We ran r2SCAN+rVV10 on a slab model of the monoclinic Hf₀.₅Zr₀.₅O₂ (100) surface (P21/c, free-standing, 6 cation layers) (Hf and Zr in alternate planes, with 1 × (O replaced by 2 F) on each face per 27 Å² cell) (remark: not checked against measurements) and found that its average bond length of surface F bonded to 1 cation is 1.90 angstrom, its average net Bader charge of F with 1 cation neighbor at the surface is -0.68 e, its average surface M–F_2c bond length is 2.10 angstrom, its avg. Bader charge of surface F (CN = 2) is -0.74 e, its average surface M–O_2c bond length is 1.96 angstrom and its avg. Bader charge of surface O (CN = 2) is -1.19 e.
When a free-standing (211) film of 5 cation layers cut from antipolar orthorhombic (Pbca) HfO2 (indexed on a 10.0 × 5.2 × 5.0 Å cell, with 4 × (O replaced by 2 F) on each face per 89 Å² cell) is calculated with r2SCAN+rVV10 (remark: not checked against measurements), the average bond length of surface F bonded to 1 cation is 1.91 angstrom, the average net Bader charge of F with 1 cation neighbor at the surface is -0.69 e, the average surface M–F_2c bond length is 2.14 angstrom, the avg. Bader charge of surface F (CN = 2) is -0.75 e, the average surface M–F_3c bond length is 2.29 angstrom and the avg. Bader charge of surface F (CN = 3) is -0.79 e.